compound; symmetry; functional; remark; ω_max(Γ) [1/cm]
Cu1 Pt1 Ru1 Ti1; No. 47; PBEsol; without LO-TO splitting; 242
In1 Pd1 Pt1; No. 12; PET-OMat-S (machine-learned potential); without LO-TO splitting; 177
Ba3 F1 In1 O4; No. 140; r2SCAN; without LO-TO splitting; 603
Hf2 In1 Pd1; No. 123; HSE06; without LO-TO splitting; 150
Ta6PtAg; Pm-3; PET-OMAD-S (machine-learned potential); without LO-TO splitting; 240
Ag1 Rh1 S4 Sn1; No. 74; r2SCAN; without LO-TO splitting; 381
SrInCuS3; Cmcm; r2SCAN; without LO-TO splitting; 286
As1 Ca1 P3 Pd2; No. 44; PBEsol; without LO-TO splitting; 512